* hydroxylated monoclinic HfO2(-111), with 2.3 terminal OH and 2.3 bridging OH per nm², surface O atom (bonded to 3 Hf, and to Si of the adsorbate; 0.9 Å below the adsorbate-free surface's top heavy atom) beside intact adsorbed SiBr4, coverage 0.76 per nm²: PBEsol ΔSCF on r2SCAN+rVV10 geometries (remark: its lab check passed, but had no case like this; partly dissociated, with a bond stretched by over 18%; at best metastable, as a reacted form is lower) binding energy Eb of the oxygen 1s level with respect to the vacuum level of the surface without adsorbates (calibrated to one measured line) 536.06 eV, ΔBE(O 1s) vs. the substrate peak 0.71 eV